First-principles data

## V_O defect in the interface region of a-HfO₂ on a-In₃GaZn₂O₈, 1.4 Å into the amorphous HfO2 from interface 2, total charge +2, reaction: H in the O vacancy + H on a nearby anion → the vacancy + H2
HISS results
remark: one path at one site in one model; the H2 is bound to the site; an end point may not be fully relaxed; may include a change elsewhere in the stack; the path dips below its start; not checked against measurements
forward energy barrier: 1.47 eV
total-energy change from initial to final state: 1.14 eV

## pair of neutral Mg and V atoms in vacuum, lowest-energy electronic solution found, head-on encounter, energy as ECM
scalar-relativistic LDA results
remark: not checked against measurements
internuclear separation at closest approach for E = 1000 eV: 0.4197 angstrom
internuclear separation at closest approach for E = 3000 eV: 0.2677 angstrom

## rock salt Al0.83Sc0.17N with La on 2.08% of the cation sites, stress-free, one quasi-random Al39Sc8LaN48 cell
LDA results
remark: the same calculation in r2SCAN+rVV10 missed its lab check
relative energy with respect to the wurtzite phase: 165.3 meV per formula unit

## Si-H bond cleavage in SiH₂(SiH₃)-H (Si cluster model) by aqueous HF, adduct-free direct pathway, 1 M etchant, 3 added explicit waters
ωB97M-V/SMD//B3LYP-D4 results
remark: this method missed its lab check
Gibbs free energy barrier at 25 °C (largest rise from the reactants or any preceding minimum): 89.5 kJ/mol
log₁₀(k_TST/s⁻¹) per bond (25 °C, [etchant] = 1 M): -2.9
log_10 of the second-order transition-state theory rate constant per bond in M⁻¹ s⁻¹ (25 °C, dilute limit): -2.9

## an isolated pair of neutral Zn and Cd atoms, lowest electronic state found, the interaction energy over the bare nuclei's repulsion
scalar-relativistic r2SCAN results
remark: not checked against measurements
screening function at an interatomic distance of 0.35 Å: 0.101
screening function at an interatomic distance of 0.4 Å: 0.0808
screening function at an interatomic distance of 0.45 Å: 0.0657
screening function at an interatomic distance of 0.5 Å: 0.0521
screening function at an interatomic distance of 0.6 Å: 0.0331
screening function at an interatomic distance of 0.7 Å: 0.0223

## the gas-phase dissociative ionization e⁻ + MoCpH(CO)2 → MoCpH(CO)⁺ + CO + 2 e⁻
r2SCAN-D4//ωB97X-D3(BJ) results
remark: not checked against measurements; a ground state's spin is unsure
thermochemical reaction threshold ΔE(0 K): 9.09 eV

## amorphous In-Ga-Zn-O (In:Ga:Zn = 1:3:6), Zn atom (neighbours O at 1.96, 2.04, 2.12 and 2.19 Å; H at 1.70 Å; nearest metal Zn at 2.86 Å; 1.7 Å from the defect) at interstitial H (charge 0; as H on metal; nearest metals Zn at 1.7 Å, Zn at 1.7 Å, Zn at 2.6 Å, Zn at 3.3 Å and Ga at 3.4 Å)
r2SCAN results
remark: a learned potential made the glass; the structure isn't a minimum in HSE06; the isotropic part lacks core polarization; this form is never the stable one in HSE06
isotropic HFCC of ⁶⁷Zn: 35.3 MHz
⁶⁷Zn HFC tensor principal value of least magnitude: 28.9 MHz
principal ⁶⁷Zn HFCC (middle in magnitude): 33.1 MHz
largest-magnitude ⁶⁷Zn A-tensor principal component: 43.9 MHz

## zinc-blende Ge₀.₅Si₀.₅, Ge-site H
HSE06 results
nearest-neighbor H-Si distance (charge state -2): 1.50 angstrom
Δr(H) from the lattice site, q = -2: 1.14 angstrom

## Au(111) + 5.2 Cl nm⁻² (terrace), etch step *AuCl2 + *Cl → AuCl3(g) (the Au is an adatom, and takes Cl from the terrace), cell area 1.16 nm²
r2SCAN+rVV10 results
remark: not checked against measurements
E_rxn to the isolated products: 3.59 eV
reaction energy to the adsorbed products, before desorption: 0.73 eV
energy of the desorbed gaseous product relative to its adsorbed state: 2.86 eV

## a-InGaZnO₄ (cooling rate 3 K/ps), O atom (bonded to 1 In, 1 Ga and 1 Zn; to 1 In, 1 Ga and 2 Zn without the defect; 3.39 Å from the defect) at an O vacancy (charge 0; the missing O was bonded to 1 In, 1 Ga and 2 Zn; nearest metals Zn at 1.7 Å, Ga at 1.8 Å, Zn at 2.3 Å, In at 2.4 Å and Zn at 2.9 Å)
r2SCAN results
remark: not checked against measurements; a learned potential made the glass; with the core hole its sign may differ
ΔEB(O 1s, initial state) with respect to the pristine-film O average: -0.15 eV
change in the atom's initial-state O 1s binding energy on introducing the defect: -0.51 eV

## clean Si(111)-2×2 with adatoms, band of the umbrella of SnH3 bonded to Si (one mode per cell) at the reacting site after the step SnH4(g) → SnH3* + H* (at an adatom and the nearest rest atom (bare Si and bare Si)), 1.5 nm² cell
r2SCAN+rVV10 results
remark: the product may have lower forms
harmonic frequency ω: 651 cm⁻¹
ω_harm (D in place of H): 464 cm⁻¹

## amorphous Si₃N₄ film surface with NH₂ and NH site densities of 4.3 and 4.3 nm⁻², respectively, bis(ethylcyclopentadienyl)ruthenium adsorbed on a full inhibitor layer of trichloro(propyl)silane (bound by Si(nPr)Cl3 + H* → SiC3H7Cl2* + HCl; 2.6 per nm²), less one molecule per cell,, supercell area of 1.16 nm²
transition-state theory on HSE06-D3(BJ)//r2SCAN+rVV10 results
remark: not checked against measurements; one patch of a glass that a learned potential made; the slab has a lower form; with estimated vibrations
Arrhenius E_des for intact molecular desorption at 250 °C: 0.69 eV
log10 of the molecular desorption rate constant in s⁻¹ at 150 °C: 10.0
log10 of the molecular desorption rate constant in s⁻¹ at 250 °C: 11.6
log10 of the molecular desorption rate constant in s⁻¹ at 350 °C: 12.7

## Al on Ga's site near the interface of amorphous Al2O3 on amorphous InGa3Zn2O8, 2.1 Å into the amorphous InGa3Zn2O8 from interface 1
HISS results
remark: one site in one model; shallow levels aren't counted
charge state stable throughout the band gap of amorphous InGa₃Zn₂O₈: 0.00 e

## interstitial N at the (112)[1-10] symmetric tilt grain boundary in C11b MoSi2, most stable interstitial site, one solute atom per 0.82 nm²
r2SCAN results
remark: not checked against measurements
ΔE_seg (bulk interstitial reference in MoSi₂, negative = segregation favored): -1.57 eV

## H-decorated O vacancy near the interface of amorphous HfO₂ on amorphous InGa₃Zn₂O₈, distance from interface 1 into the amorphous HfO₂: 1.0 Å
HSE06 results
remark: one site in one model; shallow levels aren't counted; the passivant doesn't stay bonded at the defect; includes a wider rearrangement of the stack
charge state stable throughout the band gap of amorphous InGa₃Zn₂O₈: 3 e

## thermal ALD of Rh on Rh(211) from Rh(cod)Cp, then H2O, doses: 10 Pa for 2 s then 100 Pa for 10 s, with 5 s purges, cod: 1,5-cyclooctadiene
a mean-field microkinetic model on optB88-vdW//rev-vdW-DF2 (worse than guessing on published processes) results
remark: this model missed its lab check; every site acts as a step edge in the model; the precursor already loosens a ligand as it lands; the model has no sink for the precursor's carbon, so any that stays limits growth
ALD window lower temperature limit, 50–400 °C scan: 225 °C

## NH₂ adsorbed on Mo(110)-(2×1)-O with 0.5 ML O in threefold hollows, molecularly adsorbed at 0.89 per nm²
r2SCAN+rVV10 results
shortest N(adsorbate)-Mo(surface) bond length: 2.17 angstrom
largest N-H bond length change upon adsorption: -0.008 angstrom

## gas-phase reaction GaCl2(NMe2) → GaCl(NMe2) + Cl
a collision-limit estimate on r2SCAN-D4//PBE0-D3(BJ) results
remark: not checked against measurements
log₁₀ of the upper-bound high-pressure-limit rate coefficient in s⁻¹ at 200 °C: -28.8
log₁₀ of the upper-bound high-pressure-limit rate coefficient in s⁻¹ at 300 °C: -20.7
log₁₀ of the upper-bound high-pressure-limit rate coefficient in s⁻¹ at 400 °C: -15.1

## N dangling bond (backed by three Al) with O in place of the N near the interface of Al2O3 on Al0.25Ga0.75N(0001), in the Al₀.₂₅Ga₀.₇₅N, 1.3 Å away from interface 2 with Al₂O₃, nitrogen face (000-1)
HSE06 results
remark: one site in one model; this method missed its lab check
Fermi-contact term A_iso for N-14, atom of highest spin density, q = +1: 29.7 MHz

## cubic AsGa, antisite As on the Ga sublattice, charge +1, spin 1/2, about Td symmetry, nucleus: Ga with 4 As at 2.45 to 2.46 Å, 6.18 Å from the atom with the most spin, mean of 12 alike
HSE06 results
remark: the isotropic part lacks core polarization
isotropic hyperfine parameter a(⁶⁹Ga): -1.32 MHz
axial hyperfine coupling constant b of ⁶⁹Ga (with A∥ = a + 2b): -0.08 MHz

## amorphous In-Ga-Zn-O (In:Ga:Zn = 2:2:1), O atom (bonded to 2 Ga and 1 Zn; 2.84 Å from the defect) at interstitial H (charge -1; as H on metal; nearest metals In at 1.9 Å, In at 2.0 Å, Ga at 2.6 Å, Ga at 3.1 Å and In at 3.1 Å)
LAK on r2SCAN geometries results
remark: such values missed their lab check; a learned potential made the glass; usually not the lowest form at this charge
¹⁷O quadrupolar coupling constant C_Q: 4.80 MHz

## reaction CoCp2* → Co(Cp)* + (Cp)* on Al/Co-terminated CoAl(110)
rev-vdW-DF2 results
remark: the saddle has no imaginary mode on a rigid slab; DFT didn't follow the whole path
length of the breaking Co-C bond in the transition state: 2.02 angstrom
Q_ads^TS (Bader, net): -0.78 e
ZPE difference between transition state and initial state: -0.02 eV

## pristine Ru(0001), tetrakis(dimethylamido)hafnium adsorbed on a full inhibitor layer of 3-hexyne (bound by hexyne → C6H9* + ½ H2; 3.2 per nm²), supercell area of 1.57 nm²
rev-vdW-DF2//r2SCAN+rVV10 results
remark: not checked against measurements
energy change on adsorption of the intact molecule (negative if bound): -0.74 eV

## unsupported 6-cation-layer HfO₂ (001) slab cleaved from the monoclinic P21/c phase, NH substituted for O on both faces, 1 per face per 26 Å² cell
PBEsol on r2SCAN+rVV10 geometries results
remark: not checked against measurements
specific surface energy (mean of both faces, relative to the crystal and free NH3 and H2O at 0 K): 2.3 J/m²
total energy referenced to the monoclinic (P21/c) bulk crystal and isolated NH₃ and H₂O at T = 0 K: 631.3 meV per cation
substitution energy relative to the clean slab, per O replaced by NH, with NH₃ as reactant and H₂O as by-product (negative if exothermic): 0.992 eV

## low-density SiO₂ glass, one Ne atom
transition-state theory on r2SCAN on r2SCAN+rVV10 geometries results
remark: not checked against measurements; the glass is a bond-switching model; may be far too high, as there is hardly a barrier; uncertain by an order of magnitude or more; a real film may be far more permeable; in some cells the barrier is only a lower bound for its path, or a lower path may be missing, or the top is approximate, as no saddle converged
log10 of the permeability coefficient in mol/(m·s·Pa) at infinite dilution and 25 °C, median over 5 simulation cells: -12.4
log10 of the permeability coefficient in mol/(m·s·Pa) at infinite dilution and 200 °C, median over 5 simulation cells: -12.5
log10 of the permeability coefficient in mol/(m·s·Pa) at infinite dilution and 400 °C, median over 5 simulation cells: -12.5
log10 of the permeability coefficient in mol/(m·s·Pa) at infinite dilution and 900 °C, median over 5 simulation cells: -12.4

## the aqueous reaction H2O + SiH3(NHSiH3) → SiH3(NH2) + SiH3(OH), undissociated molecules at 1 mol/L in pure water, no explicit solvent
DLPNO-CCSD(T)/CBS//B3LYP-D4 plus ωB97M-V/SMD solvation results
remark: checked against only a few measurements
reaction free energy at 25 °C: -27.7 kJ/mol

## heterostructure of monolayer MoS₂ on polar monolayer CuInP₂Se₆, (2×2) on (1×1), polar sheet strained to be commensurate, its out-of-plane polarisation away from the MoS₂ stacked on its non-Cu side
rev-vdW-DF2 results
remark: not checked against measurements
valence band maximum with respect to the top-surface vacuum level: -5.852 eV
E_CBM − E_vac (top side): -4.827 eV

## gaseous NiPr, name: isopropylnitrene
CCSD(T)//ωB97X-D3(BJ) results
remark: not checked against measurements
IP_vert: 10.30 eV
IE_ad (rearranged cation structure): 6.50 eV
vertical detachment energy of the anion: 0.35 eV

## SiO₂ film on a relaxed Si₀.₂₅Ge₀.₇₅(001) substrate, Si atom (bonded to 1 Si at 2.33 Å and 3 Ge at 2.41 to 2.42 Å; 2.4 Å into the Si0.25Ge0.75 from the interface) in a stack
HSE06 ΔSCF results
remark: atoms' shifts narrowly missed their lab check; one small model of the interface; the alloy is an ordered stand-in; the frozen core made Si's shifts 12% too large in test molecules
Si 2p binding energy shift relative to the average inside the Si₀.₂₅Ge₀.₇₅ layer: -0.01 eV

## gas-phase dissociation TaCl4(SMe) → TaCl4 + SMe
B2GP-PLYP-D3(BJ)//ωB97X-D3(BJ) results
remark: not checked against measurements
bond cleavage energy at 0 K: 2.93 eV

## gaseous Ru(PhEt)(C4H6), name: (butadiene)(ethylbenzene)ruthenium
PBE0-D3(BJ)//ωB97X-D3(BJ) results
remark: not checked against measurements
IP_vert: 6.72 eV
IE_ad: 6.16 eV

## amorphous oxide of In and Ga in the atomic ratio 1:5, Ga atom (with a share of the trapped electrons; neighbours O at 1.87, 1.95 and 2.02 Å; nearest metal Ga at 2.56 Å; 1.48 Å from the defect) at an O vacancy (charge 0; the missing O was bonded to 3 Ga; nearest metals Ga at 1.5 Å, Ga at 1.6 Å, Ga at 2.3 Å, In at 3.1 Å and Ga at 3.4 Å)
r2SCAN ΔSCF results
remark: not checked against measurements; a learned potential made the glass
gallium 2p core-level binding energy minus its mean value in the film without defects: -0.32 eV